According to r2SCAN+D3(BJ), WNbS<sub>2</sub>Se<sub>2</sub> (Pm) has an E<sub>form</sub> of -0.96 eV per atom. According to rSCAN, AlInGa2Sb4 (P222) (1 + 1 superlattice) (remark: doubtful: it includes the strain energy of another functional's geometry) has an E<sub>form</sub> of 0.05 eV per atom. According to MACE-MPA-0 (machine-learned potential), ZnCuO<sub>2</sub> (P3m1) has an E<sub>form</sub> of -1.03 eV per atom. At the PET-OMat-S (machine-learned potential) level, WTaCN (P3m1) shows an E<sub>form</sub> of -0.38 eV per atom. At the r2SCAN level, NbTaZr<sub>2</sub>N<sub>4</sub> (P2<sub>1</sub>/m) (2 + 2 superlattice) shows an E<sub>form</sub> of -1.60 eV per atom. At the PBEsol level, AgAuNb<sub>2</sub>Sc<sub>2</sub> (Cm) (remark: doubtful: it includes the strain energy of another functional's geometry) shows an E<sub>form</sub> of -0.11 eV per atom. At the PBE level, Ga<sub>2</sub>InAlN<sub>2</sub>As<sub>2</sub> (Pmm2) (2 + 2 superlattice) shows an E<sub>form</sub> of -0.15 eV per atom. At the PET-OMAD-S (machine-learned potential) level, Zn4S2TeSe (I-42m) shows an E<sub>form</sub> of -0.65 eV per atom. According to PBEsol, Zr<sub>3</sub>Hf<sub>3</sub>C<sub>2</sub>N<sub>2</sub> (R3) (1 + 1 superlattice) has an E<sub>form</sub> of -1.16 eV per atom. According to WC, NbTaY<sub>2</sub>O<sub>8</sub> (P2) (1 + 1 superlattice) (remark: doubtful: it includes the strain energy of another functional's geometry) has an E<sub>form</sub> of -3.32 eV per atom. According to PBE, Ni<sub>2</sub>YLaC<sub>4</sub> (Pmm2) (2 + 2 superlattice) has an E<sub>form</sub> of -0.35 eV per atom. At the optB86b-vdW level, Al<sub>2</sub>GaInO<sub>6</sub> (Pm) (2 + 2 superlattice) (remark: doubtful: it includes the strain energy of another functional's geometry) shows an E<sub>form</sub> of -2.49 eV per atom.